Computed values

Q: What does LDA give for ZrHfSe2Te2 [P2/m] (uniaxially strained by -1.5% along [100])?
A: The E_strained − E_unstrained is 0.977 meV atom⁻¹ and the uniaxial normal stress (compression negative) is -0.834 GPa.

Q: What does non-SCC DFTB (tight binding) give for moganite (silicon(IV) oxide) (+0.8% (010) biaxial strain)?
A: The E_strained − E_unstrained is 0.286 meV atom⁻¹ and the average in-plane normal stress (+ tensile, − compressive) is 0.436 GPa.

Q: What does PET-OMAD-S+D3(BJ) (machine-learned potential) give for GaAlS3 [Cmc21] (-1.5% (010) biaxial strain)?
A: The E_strained − E_unstrained is 4.974 meV atom⁻¹ and the average in-plane normal stress (+ tensile, − compressive) is -2.961 GPa.

Q: What does GFN1-xTB (tight binding) give for β-elemental tin [I41/amd] (uniaxial ε_[001] = +2.4%, ε⊥ = 0)?
A: The E_strained − E_unstrained is 11.04 meV atom⁻¹ and the uniaxial normal stress (compression negative) is 6.036 GPa.

Task: estimate the PBEsol result for Au8Ag [I4/mmm] (+1% uniaxial strain along [110], other dimensions held) (remark: doubtful: the k-mesh, or the interpolation on it, may be too coarse).
Answer: E_strained − E_unstrained 1.241 meV atom⁻¹ and uniaxial normal stress (compression negative) 2.280 GPa

Q: What does SevenNet-l3i5 (machine-learned potential) give for AlB2-type zirconium boride (uniaxially strained by +2% along [0001])?
A: The E_strained − E_unstrained is 4.558 meV atom⁻¹ and the uniaxial normal stress (compression negative) is 6.965 GPa.

Q: What does CHGNet 0.3.0 (machine-learned potential) give for SiSn [P-3m1] (+2% uniaxial strain along [11-20], other dimensions held)?
A: The E_strained − E_unstrained is 2.831 meV atom⁻¹ and the uniaxial normal stress (compression negative) is 1.748 GPa.

Q: What does PET-OMat-S (machine-learned potential) give for Hg2CuTi-type Ti2FeGa (uniaxial ε_[111] = +2.4%, ε⊥ = 0)?
A: The E_strained − E_unstrained is 5.109 meV atom⁻¹ and the uniaxial normal stress (compression negative) is 4.644 GPa.

Q: What does PET-OMat-S (machine-learned potential) give for RuTi2O6 [P312] (+1.5% biaxial strain in (0001), no Poisson relaxation)?
A: The E_strained − E_unstrained is 7.177 meV atom⁻¹ and the average in-plane normal stress (+ tensile, − compressive) is 7.039 GPa.

Task: estimate the rev-vdW-DF2 result for In2Al2Ga2Te5Se [Cm] (uniaxially strained by +4.5% along [010]).
Answer: E_strained − E_unstrained 9.396 meV atom⁻¹ and uniaxial normal stress (compression negative) 2.078 GPa

Q: What does CHGNet 0.3.0 (machine-learned potential) give for W2Mo [Cmcm] (+2.4% (001) biaxial strain)?
A: The E_strained − E_unstrained is 14.26 meV atom⁻¹ and the average in-plane normal stress (+ tensile, − compressive) is 5.794 GPa.

Task: estimate the rVV10 result for C4H10N2S4 [P21/c] (sheared by +3% between the [010] and [001] axes).
Answer: E_strained − E_unstrained 0.547 meV atom⁻¹ and shear stress 0.473 GPa

Task: estimate the MACE-MPA-0 (machine-learned potential) result for Ru4Rh3Co [Pm] (+1.6% biaxial strain in (001), no Poisson relaxation).
Answer: E_strained − E_unstrained 15.41 meV atom⁻¹ and average in-plane normal stress (+ tensile, − compressive) 10.76 GPa

Task: estimate the r2SCAN+D3(BJ) result for tellurium(IV) iodide [I41/amd] (uniaxially strained by +2.25% along [001]).
Answer: E_strained − E_unstrained 0.936 meV atom⁻¹ and uniaxial normal stress (compression negative) 0.310 GPa

Task: estimate the LDA result for FeZn6 [Fm-3m] (+3% biaxial strain in the (111) plane).
Answer: E_strained − E_unstrained 17.74 meV atom⁻¹ and average in-plane normal stress (+ tensile, − compressive) 6.655 GPa

Q: What does PET-OMAD-S+D3(BJ) (machine-learned potential) give for C16H24Cl2N2O4 [P-1] (+1% (001) biaxial strain)?
A: The E_strained − E_unstrained is 0.080 meV atom⁻¹ and the average in-plane normal stress (+ tensile, − compressive) is 0.176 GPa.

Q: What does PBEsol give for La2Ni3ZnSb4 [P-4m2] (uniaxially strained by -0.5% along [110])?
A: The E_strained − E_unstrained is 0.205 meV atom⁻¹ and the uniaxial normal stress (compression negative) is -0.379 GPa.

Q: What does PBEsol give for a two-dimensional structure of zirconium silicon telluride (uniaxially strained by +1% along a shortest lattice vector)?
A: The E_strained − E_unstrained is 1.090 meV atom⁻¹ and the uniaxial stress (tension positive) is 1.745 N/m.

Q: What does WC give for zinc-blende mercury(II) selenide [F-43m] (sheared by +1.5% between the [001] and [110] axes)?
A: The E_strained − E_unstrained is 0.380 meV atom⁻¹ and the shear stress is 0.292 GPa.

Task: estimate the PET-OMAD-S (machine-learned potential) result for AgSe [I4/m] (uniaxial ε_[001] = +2.4%, ε⊥ = 0).
Answer: E_strained − E_unstrained 5.764 meV atom⁻¹ and uniaxial normal stress (compression negative) 3.164 GPa

Q: What does MACE-MPA-0 (machine-learned potential) give for Li7NbO6 [R3] (-1% (11-20) biaxial strain)?
A: The E_strained − E_unstrained is 1.083 meV atom⁻¹ and the average in-plane normal stress (+ tensile, − compressive) is -1.823 GPa.

Task: estimate the PET-OMat-S (machine-learned potential) result for Sn2GeSi [R-3m] (+2.4% biaxial strain in the (11-20) plane, other dimensions held).
Answer: E_strained − E_unstrained 11.06 meV atom⁻¹ and average in-plane normal stress (+ tensile, − compressive) 2.422 GPa

Task: estimate the PBEsol result for W3MoO12 [Pmmm] (-0.8% (010) biaxial strain).
Answer: E_strained − E_unstrained 2.690 meV atom⁻¹ and average in-plane normal stress (+ tensile, − compressive) -3.650 GPa

Q: What does PET-MAD-S 1.6 (machine-learned potential) give for Pt5CuP [P4/mmm] (+1.5% (001) biaxial strain)?
A: The E_strained − E_unstrained is 6.606 meV atom⁻¹ and the average in-plane normal stress (+ tensile, − compressive) is 4.633 GPa.

Task: estimate the MACE-MPA-0 (machine-learned potential) result for Nb2PtCo3 [R-3m] (uniaxial ε_[1-100] = +2%, ε⊥ = 0).
Answer: E_strained − E_unstrained 5.744 meV atom⁻¹ and uniaxial normal stress (compression negative) 6.500 GPa

Q: What does PET-OMat-S (machine-learned potential) give for Co4CuSe8 [F-43m] (+0.5% (111) biaxial strain)?
A: The E_strained − E_unstrained is 0.245 meV atom⁻¹ and the average in-plane normal stress (+ tensile, − compressive) is 0.409 GPa.

Task: estimate the PBEsol result for Pb2ZrSnO6 [Pm] (+1.5% (001) biaxial strain).
Answer: E_strained − E_unstrained 4.192 meV atom⁻¹ and average in-plane normal stress (+ tensile, − compressive) 3.379 GPa

Q: What does PET-OMat-S (machine-learned potential) give for MnAg2 [C2/m] (+1.5% (010) biaxial strain)?
A: The E_strained − E_unstrained is 1.555 meV atom⁻¹ and the average in-plane normal stress (+ tensile, − compressive) is 0.961 GPa.

Task: estimate the SevenNet-0 (machine-learned potential) result for Ti4FeAu3 [P4/mmm] (+1.5% biaxial strain in the (110) plane).
Answer: E_strained − E_unstrained 2.682 meV atom⁻¹ and average in-plane normal stress (+ tensile, − compressive) 1.719 GPa

Q: What does r²SCAN give for rock-salt YN [Fm-3m] (-1% biaxial strain in the (111) plane)?
A: The E_strained − E_unstrained is 3.607 meV atom⁻¹ and the average in-plane normal stress (+ tensile, − compressive) is -4.006 GPa.

Task: estimate the PET-OMat-S (machine-learned potential) result for V4Ru8Ga3Si [Pmmm] (uniaxially strained by -2% along [010]).
Answer: E_strained − E_unstrained 4.521 meV atom⁻¹ and uniaxial normal stress (compression negative) -5.429 GPa

Q: What does r²SCAN give for CsBiSSe [R3m] (-1.6% (0001) biaxial strain)?
A: The E_strained − E_unstrained is 3.538 meV atom⁻¹ and the average in-plane normal stress (+ tensile, − compressive) is -1.116 GPa.